Computed values

* S2 Sn1 (space group No. 227): GGA-PBE hole eff. mass (directional harmonic avg.) 0.809 m_0
* rutile SnO$_2$ (space group No. 136): GGA-PBE hole eff. mass (directional harmonic avg.) 1.504 m_0
* ordered Cd$_2$MnS$_{1.5}$Se$_{1.5}$ (space group No. 156), on the lattice of Cd4Zn2S3Se3: r²SCAN hole eff. mass (directional harmonic avg.) 0.438 m_0, maximum site-projected spin moment 4.438 Bohr magnetons
* Sn3N4 (space group I-43d): GGA-PBE (remark: doubtful) hole eff. mass (directional harmonic avg.) 1.069 m_0
* ordered MoS$_{1.5}$Se$_{0.5}$ (space group No. 156), -2% uniaxial strain along [0001]: PBE+D3(BJ) hole eff. mass (directional harmonic avg.) 0.685 m_0, strain energy 1.888 meV per atom, uniaxial tensile stress (negative in compression) -1.551 GPa
* O2 Zr1 (space group No. 29), +2% biaxial strain in the (001) plane, other dimensions held: r²SCAN hole eff. mass (directional harmonic avg.) 1.968 m_0, strain energy 12.21 meV per atom, avg. in-plane stress (+ = tension) 8.466 GPa
* ordered In$_{0.25}$Al$_{0.75}$P$_{0.5}$As$_{0.5}$ (space group No. 160), -1.5% biaxial strain in the (0001) plane: GGA-PBEsol hole eff. mass (directional harmonic avg.) 0.274 m_0, strain energy 5.282 meV per atom, avg. in-plane stress (+ = tension) -2.489 GPa
* ordered Hf$_{0.2}$Zr$_{0.8}$O$_2$ (space group No. 139): SCAN (remark: doubtful) hole eff. mass (directional harmonic avg.) 0.728 m_0
* Cu2 O2 Pb1 (space group No. 15), +1.12% shear strain between [001] and [010]: mBJ (remark: doubtful) hole eff. mass (directional harmonic avg.) 2.270 m_0
* ordered BaZr$_{0.5}$Ti$_{0.5}$O$_3$ (space group No. 123), -1.5% biaxial strain in the (001) plane: GGA-PBE hole eff. mass (directional harmonic avg.) 1.138 m_0
* ordered Hf$_{0.25}$Ti$_{0.75}$O$_2$ (space group No. 3), +1% biaxial strain in the (001) plane: GFN1-xTB (tight binding) hole eff. mass (directional harmonic avg.) 1.190 m_0, strain energy 1.167 meV per atom, avg. in-plane stress (+ = tension) 1.892 GPa
* ordered In$_{0.25}$Ga$_{0.75}$P (space group No. 8): GGA-PBE hole eff. mass (directional harmonic avg.) 0.167 m_0